## orthorhombic Sc2Pt3Al5 (space group Cmc21)
DFT (r2SCAN) results
⟨V_Bader⟩(Sc): 11.2 Å^3
⟨V_Bader⟩(Pt): 34.6 Å^3
⟨V_Bader⟩(Al): 8.5 Å^3